When Fe2CoMn3 [P2/m] is calculated with r2SCAN meta-GGA (remark: not the ground state; doubtful), the enthalpy of formation is 0.53 eV/atom. We ran DD-r2SCANH+SOC on C3H9In [P42/n] (at 4.5 GPa) and found that its computed E_g^dir is 6.020 eV.